First-principles data

Q: What does r2SCAN+SOC give for the (10-10) surface plane of Pd2SnY [#194] (11.8 Å thick layer)?
A: The surface energy σ is 1.51 J m⁻².

Q: What does AM05 give for the (10-10) surface plane of Au3Ga6Sr2 [#189] (20.3 Å thick layer) (remark: doubtful: it includes the strain energy of another functional's geometry)?
A: The surface energy σ is 0.92 J m⁻².

Task: estimate the DFT (r2SCAN) result for the (11-20) surface plane of AgRh2Sr6 [#162] (3.7 Å thick layer).
Answer: surface energy σ 0.62 J m⁻²

Task: estimate the r2SCAN+SOC result for the (100) surface plane of Mo2V7W2 [#12] (16.2 Å thick layer) (remark: doubtful: it includes the strain energy of another functional's geometry).
Answer: surface energy σ 3.23 J m⁻²

Task: estimate the DFT-PBEsol result for the (001) surface plane of CdGa2O6Sn [#15] (5.5 Å thick layer).
Answer: surface energy σ 0.74 J m⁻²

Q: What does DFT (r2SCAN) give for the (100) surface of Cu2InAlTe4 [I-42m] (9.1 Å film)?
A: The surface energy σ is 0.57 J m⁻².

Task: estimate the DFT (LDA) result for the (100) surface plane of GaS [#58] (10.4 Å thick layer) (remark: doubtful: it includes the strain energy of another functional's geometry).
Answer: surface energy σ 0.20 J m⁻²

Task: estimate the hybrid DFT (HSE06) result for the (100) surface plane of LaPdSb2 [#129] (6.7 Å thick layer) (remark: doubtful: it includes the strain energy of another functional's geometry).
Answer: surface energy σ 0.91 J m⁻²

Task: estimate the DFT (LDA) result for the (100) surface plane of InLa2Ni2 [#127] (11.3 Å thick layer) (remark: doubtful: it includes the strain energy of another functional's geometry).
Answer: surface energy σ 1.29 J m⁻²

Task: estimate the SG4 result for the (100) surface plane of Pd2Sn2Y [#129] (6.6 Å thick layer).
Answer: surface energy σ 1.18 J m⁻²

Task: estimate the hybrid DFT (HSE06) result for the (10-10) surface plane of AgAu2Ca3In3 [#189] (13.7 Å thick layer) (remark: doubtful: it includes the strain energy of another functional's geometry).
Answer: surface energy σ 0.87 J m⁻²

Task: estimate the SevenNet-l3i5 (machine-learned potential) result for the (110) surface plane of FeNbRu2 [#123] (11.0 Å thick layer).
Answer: surface energy σ 1.90 J m⁻²

Task: estimate the PET-OMAD-S (machine-learned potential) result for the (101) surface plane of RhTa [#123] (4.6 Å thick layer).
Answer: surface energy σ 2.22 J m⁻²

Q: What does r2SCAN+SOC give for the (100) surface plane of BaCa3Pd [#107] (11.4 Å thick layer) (remark: doubtful: it includes the strain energy of another functional's geometry)?
A: The surface energy σ is 0.47 J m⁻².

Task: estimate the PBEsol+U result for the (010) surface plane of BeTe2Zn [#33] (4.1 Å thick layer) (remark: doubtful: it includes the strain energy of another functional's geometry).
Answer: surface energy σ 0.33 J m⁻²

Task: estimate the r2SCAN+SOC result for the (0001) surface plane of AuCa4Pd2 [#166] (8.1 Å thick layer).
Answer: surface energy σ 0.53 J m⁻²

Task: estimate the vdW-DF-cx result for the (10-10) surface of La3Rh2In3 [P-62m] (13.2 Å film) (remark: doubtful: it includes the strain energy of another functional's geometry).
Answer: surface energy σ 1.32 J m⁻²

Q: What does EAM (force field) give for the (100) surface of NiAg2Al4 [I4mm] (5.7 Å film) (remark: doubtful: the cells may differ in a second way, such as a distortion that only some of them made, so their differences needn't come from the stated change)?
A: The surface energy σ is 1.18 J m⁻².

Task: estimate the SevenNet-0 (machine-learned potential) result for the (11-20) surface of Ga3N2P [P3m1] (10.2 Å film).
Answer: surface energy σ 0.34 J m⁻²

Task: estimate the MACE-MPA-0 (machine-learned potential) result for the (11-20) surface plane of Cd2Se3Zn [#156] (4.2 Å thick layer).
Answer: surface energy σ 0.20 J m⁻²

Task: estimate the HISS+SOC result for the (100) surface plane of Al2AuCaPt [#129] (8.6 Å thick layer) (remark: doubtful: it includes the strain energy of another functional's geometry).
Answer: surface energy σ 1.14 J m⁻²

Task: estimate the PET-OMat-S (machine-learned potential) result for the (010) surface plane of La2MgO6Rh [#14] (11.2 Å thick layer).
Answer: surface energy σ 1.19 J m⁻²

Q: What does vdW-DF2 give for the (101) surface of Nb4GaGe [P4/mcc] (6.0 Å film) (remark: doubtful: it includes the strain energy of another functional's geometry)?
A: The surface energy σ is 1.64 J m⁻².

Q: What does DFT-PBEsol give for the (010) surface of YPt2In [P21/m] (4.4 Å film)?
A: The surface energy σ is 1.25 J m⁻².